Simulation summary

Q: What does DFT (r2SCAN) give for neutral Va_Mn in Y₃Mn₂Ge₇ [P2/m] (24-atom supercell)?
A: The density of states N(E) averaged over approximately E_F ± 0.4 eV is 0.493 states/eV per atom, the spin polarisation in the vicinity of the Fermi level is -27.48 %, the net μ_spin per cell is 8.539 μ_B and the largest local magnetic moment (spin contribution) is 3.266 μ_B.

Task: estimate the EAM (force field) result for a TaMo(100) slab [C2/m] (7.9 Å thick).
Answer: γ_surf 2.55 J m-2

Task: estimate the hybrid DFT (HSE06) result for Tl_Al in SrRhAl₄Si₂ [P4/mmm] (1 out of 16).
Answer: substitution energy E_sub 1.68 eV

Q: What does OFR2 give for Y₃CuAl₅ [P6̄2m] (remark: doubtful: it includes the strain energy of another functional's geometry)?
A: The enthalpy of formation is -0.53 eV per atom.

Q: What does rMS-RPBEl give for the (001) surface of TaSn [P213] (5.4 Å film) (remark: doubtful: it includes the strain energy of another functional's geometry)?
A: The γ_surf is 1.29 J m-2.

Q: What does DFT (PBEsol) give for the (11-20) surface of Co3Al4 [R3m] (5.4 Å film)?
A: The magnetic moment is 0.49 μ_B/atom.

Task: estimate the WC result for N_S in Y₂TeS [P6₃/mmc] (1 out of 8).
Answer: density of states N(E) averaged over approximately E_F ± 0.4 eV 0.316 states/eV per atom

Q: What does DFT (PBEsol) give for neutral Cu_Mn in stannite-type CuMn₂InSe₄ [I4̄2m] (32-atom supercell, referenced to the pure elements)?
A: The energy of formation is 0.37 eV.

Task: estimate the hybrid DFT (HSE06) result for Mg₄Rh₂SnGe [P6̄m2] (remark: doubtful: it includes the strain energy of another functional's geometry).
Answer: enthalpy of formation -0.56 eV per atom

Q: What does r2SCAN+rVV10 give for V4Cr3 [Cm]?
A: The atomic volume is 12.2 Å³ per atom.

Q: What does HSE06+D3(BJ) give for HfTi2SnS8 [P3m1]?
A: The computed largest E_g near the Fermi energy is 1.117 eV and the computed energy of the lowest unoccupied state relative to the highest occupied state is 1.117 eV.

Q: What does PET-OMAD-S (machine-learned potential) give for the (001) surface of Rb2TiBr4I2 [C2/m] (12.4 Å film)?
A: The γ_surf is 0.05 J m-2.

Task: estimate the HSE12 result for an Al₃PAs₂(100) slab [I4̄m2] (4.0 Å thick).
Answer: electron affinity (EA) 3.45 eV

Q: What does DFT (LDA) give for a ScZr₄N₅(110) slab [I4/m] (15.2 Å thick)?
A: The density of states N(E) averaged over approximately E_F ± 0.2 eV is 0.307 states/eV per atom.

Task: estimate the HISS result for an AmI₂(001) slab [P2₁/c] (11.4 Å thick).
Answer: magnetic moment 2.33 μ_B/atom

Q: What does rVV10 give for TaPt₃Se₆Te₂ [P3m1]?
A: The density of states N(E) averaged over approximately E_F ± 0.4 eV is 0.453 states/eV per atom.

Q: What does r2SCAN+SOC give for an IrRhZnGa(110) slab [F4̄3m] (4.2 Å thick)?
A: The density of states N(E) averaged over approximately E_F ± 0.2 eV is 0.874 states/eV per atom.

Q: What does r2SCAN+SOC give for a SrPt₂In₃(110) slab [Cmcm] (20.2 Å thick)?
A: The work function is 2.41 eV.

Q: What does hybrid DFT (HSE06) give for an InGaTe(112̄0) slab [P3m1] (10.4 Å thick)?
A: The computed energy gap is 0.00 eV.

Task: estimate the DFT (PBEsol) result for a RbHgBiBr₆(112̄0) slab [P312] (11.0 Å thick).
Answer: ionization potential (IP) 6.77 eV

Q: What does DFT (PBEsol) give for In substituting for Si (next to 6 Pd and 3 Sc) in ScHfPd4Si2 [Amm2] (1 in 8)?
A: The substitution energy E_sub is 1.34 eV.

Q: What does DFT (r2SCAN) give for a thin (001)-oriented layer of Sc₂Zr₂N₃ (slab thickness of about 11 Å, indexed in the ordered cell, Zr atoms nearest the surface replaced with Hf)?
A: The density of states N(E) averaged over approximately E_F ± 0.2 eV is 0.482 states/eV per atom.

Task: estimate the DFT (r2SCAN) result for Na₂Tl₆TeBr₇ [Cm] (middle dopant pair).
Answer: E(pair) − E(isolated defects) -0.655 eV

Task: estimate the GW (G0W0@r2SCAN) result for CaZrF6 [Cmme].
Answer: computed largest E_g near the Fermi energy 10.51 eV and computed energy of the lowest unoccupied state relative to the highest occupied state 10.51 eV